Calculated properties

At the SCAN level, BiNiO3 (bismuth nickel oxide) [Pm-3m] (remark: doubtful: it includes the strain energy of another functional's geometry) shows an energy relative to the R-3c structure of 79.66 meV/atom. At the DFT-LDA level, cubic LaNiO3 (remark: doubtful: it includes the strain energy of another functional's geometry) shows an energy relative to the R-3c structure of 11.50 meV/atom.